First-principles data

baddeleyite-type hafnium oxide, Cu(Hf) defect, net spin moment: 1 μB for charge 0, 2 μB for charge -1, metastable defect configuration for charge -1 by DD-r2SCAN (remark: the same atoms are lower as another defect; such values missed their lab check) => vertical luminescence energy for conduction-band electron capture, initial defect charge 0 3.86 eV, vertical absorption energy for exciting an electron from the defect at charge -1 to the conduction band 6.20 eV